When fcc Rh Σ3(112)[1-10] symmetrical tilt grain boundary with Ge solute (substitutional at the most compressed Rh site, one solute per 0.71 nm²) is calculated with r2SCAN (remark: this method missed its lab check), the impurity segregation energy with respect to the substitutional position in bulk Rh (negative = attractive) is 0.07 eV.
When Sn at the metal/ceramic-type coincidence boundary joining Rh(111) to the Si-terminated (111) face of 3C-SiC (substituting on the most open Rh site, one solute atom per 0.75 nm², matched at 4:3 surface cells, rotated by 30°, SiC strained by 0.7% and 0.7%) is calculated with r2SCAN (remark: not checked against measurements; an idealized interface, with no sites tried inside the SiC), the impurity segregation energy with respect to the substitutional position in bulk Rh (negative = attractive) is 0.42 eV.
We ran PBEsol on Pt segregant at the O-terminated Rh(111)/SiO2(0001) coincidence interface (SiO2 as α-quartz) (area per solute 0.81 nm², supercell with 13:4 surface cells, rotation angle 13.9°, in-plane strains in SiO2 of -1.5% and -1.5%) (remark: not checked against measurements; an idealized interface, with no sites tried inside the SiO2) and found that its solute binding energy at the most stable site relative to a substitutional site in bulk Rh, negative if bound is -0.14 eV.
We ran RPBE on Sn at the coincidence interface of Rh(111) with Ti-terminated TiN(111) (one solute atom per 1.00 nm², matched at 16:13 surface cells, rotated by 13.9°, TiN strained by -0.4% and -0.4%) (remark: not checked against measurements; an idealized interface, with no sites tried inside the TiN) and found that its solute binding energy at the most stable site relative to a substitutional site in bulk Rh, negative if bound is -0.22 eV.
We ran r2SCAN on Cu at the Rh/TaN coincidence phase boundary, (111) plane of Rh against the N-terminated (0001) plane of WC-type TaN (solute on an Rh site 0.8 Å from the interface, one per 1.00 nm², 16:13 cell match, 13.9° rotation, TaN strain 1.5% and 1.5%) (remark: not checked against measurements; an idealized interface, with no sites tried inside the TaN) and found that its impurity segregation energy with respect to the substitutional position in bulk Rh (negative = attractive) is -0.37 eV.
We ran PBEsol on Ag at the coincidence interface of Rh(111) with β-Si3N4(0001) (one solute atom per 1.56 nm², matched at 25:3 surface cells, rotated by 30°, Si3N4 strained by 2% and 2%) (remark: not checked against measurements; an idealized interface, with no sites tried inside the Si3N4) and found that its solute binding energy at the most stable site relative to a substitutional site in bulk Rh, negative if bound is -0.98 eV.
We ran PBEsol on niobium at the coincidence-lattice interface of rhodium (111) with the aluminum-terminated (0001) face of α-phase Al2O3 (area per solute 0.75 nm², supercell with 3:1 surface cells, rotation angle 30°, in-plane strains in Al2O3 of -2.2% and -2.2%) (remark: not checked against measurements; an idealized interface, with no sites tried inside the Al2O3; the cell's two interfaces act on each other across the thin layer; a lower structure may exist) and found that its solute binding energy at the most stable site relative to a substitutional site in bulk Rh, negative if bound is -0.33 eV.